First-principles data

C11b MoSi2(110) / about 5 Å of melt-quenched TiN / C11b MoSi2(110) junction, lowest-energy of 3 small samples, layers listed bottom to top, close-packed rows parallel by r²SCAN + Landauer transport (remark: this method missed its lab check on sharp joins of pure metals; a learned potential made the glass; the film has reacted with the leads; sensitive to the cell, as the crystal has few channels) → specific resistance 21.0 fΩ m², mean electron reflection probability 70.6 %, Landauer conductance per area 0.03358 ×10¹⁵ S/m²
Σ3 (110) twist grain boundary in bcc Nb by r²SCAN + Landauer transport (remark: this method missed its lab check) → specific resistance 0.473 fΩ m², mean electron reflection probability 47.0 %, Landauer conductance per area 0.9924 ×10¹⁵ S/m²
bcc tungsten (110) junction containing 12.3 silicon atoms per square nanometre at the interface, stacking from bottom to top, close-packed rows parallel by PBEsol + spin-orbit coupling + Landauer transport (remark: the same calculation in r2SCAN missed its lab check on sharp joins of pure metals; an idealized interface) → specific resistance 1.90 fΩ m², mean electron reflection probability 58.7 %, Landauer conductance per area 0.3084 ×10¹⁵ S/m²
fcc Ir(111)/Ir(111) interface with 6.9 × 10¹⁴ O atoms/cm² between the two sides, sequence from the lowest layer up, close-packed rows parallel, top and bottom leads aligned by PBEsol + Landauer transport (remark: the same calculation in r2SCAN missed its lab check on sharp joins of pure metals; an idealized interface) → specific resistance 0.336 fΩ m², mean electron reflection probability 38.9 %, Landauer conductance per area 1.158 ×10¹⁵ S/m²
Σ13 (431)[-111] symmetric tilt grain boundary in bcc V by r²SCAN + Landauer transport (remark: this method missed its lab check; may be that of a magnetically ordered state, which other functionals don't give) → specific resistance 0.539 fΩ m², mean electron reflection probability 53.2 %, Landauer conductance per area 0.9869 ×10¹⁵ S/m²
(113)[1-10] symmetric tilt grain boundary in C11b WSi2 by r²SCAN + Landauer transport (remark: this method missed its lab check on pure metals' clean boundaries; sensitive to the cell, as the crystal has few channels; may not be converged) → specific resistance 23.3 fΩ m², mean electron reflection probability 78.0 %, Landauer conductance per area 0.03349 ×10¹⁵ S/m²
the CsCl-type NiAl(110) / 3.4 C atoms per nm² / CsCl-type NiAl(110) junction, listed from the bottom up, close-packed rows parallel by r²SCAN + Landauer transport (remark: this method missed its lab check on sharp joins of pure metals; an idealized interface) → specific resistance 0.331 fΩ m², mean electron reflection probability 25.3 %, Landauer conductance per area 0.7664 ×10¹⁵ S/m²
hcp Ru(0001) / 4 atomic planes of bcc Ta(110) / hcp Ru(0001) junction, bottom-to-top order, 11:9:11 commensurate interface supercell (surface cells per layer), max. strain 0.1%, layer-to-layer twist of close-packed rows 5°, then 5° by LAK + Landauer transport (remark: the same calculation in r2SCAN missed its lab check on sharp joins of pure metals; an idealized interface) → specific resistance 1.37 fΩ m², mean electron reflection probability 69.9 %, Landauer conductance per area 0.5102 ×10¹⁵ S/m²
Si-terminated fluorite NiSi2(111) / 7 atomic planes of Ta-terminated rock-salt TaN(111) / Si-terminated fluorite NiSi2(111) junction, layers given from bottom to top, coincidence supercell of 3:4:3 surface cells, strain ≤ 3%, close-packed directions rotated by 30° then 30° from one crystal to the next, both leads in the same orientation by LAK + Landauer transport (remark: the same calculation in r2SCAN missed its lab check on sharp joins of pure metals; an idealized interface) → specific resistance 5.44 fΩ m², mean electron reflection probability 77.0 %, Landauer conductance per area 0.1415 ×10¹⁵ S/m²
Σ25 (710)[001] symmetric tilt grain boundary in fcc Rh by LAK + Landauer transport (remark: the same calculation in r2SCAN missed its lab check) → specific resistance 0.254 fΩ m², mean electron reflection probability 37.8 %, Landauer conductance per area 1.488 ×10¹⁵ S/m²
non-symmetric 67° grain boundary on (1 -2 0)_1/(-1 -4 2)_2 in RhSi of the MnP type by PBEsol + Landauer transport (remark: the same calculation in r2SCAN missed its lab check on pure metals' clean boundaries) → specific resistance 4.68 fΩ m², mean electron reflection probability (incident from the (1 -2 0) grain) 62.3 %, mean electron reflection probability (incident from the (-1 -4 2) grain) 63.4 %, Landauer conductance per area 0.1344 ×10¹⁵ S/m²
Σ73 (981)[-111] symmetric tilt grain boundary in fcc Al by PBEsol + Landauer transport (remark: the same calculation in r2SCAN missed its lab check; a lower structure may exist; may depend on the cell's size) → specific resistance 0.209 fΩ m², mean electron reflection probability 23.3 %, Landauer conductance per area 1.114 ×10¹⁵ S/m²